crystal  case  theory  remark  ⁶⁷Zn NMR quadrupolar coupling parameter C_Q [MHz]
a-In–Ga–Zn–O with cation ratio In:Ga:Zn = 2:1:1  Zn atom (bonded to 4 O at 1.97 to 2.03 Å), pristine, quenched model 8  HSE06 on r2SCAN geometries  such values missed their lab check; a learned potential made the glass  22.7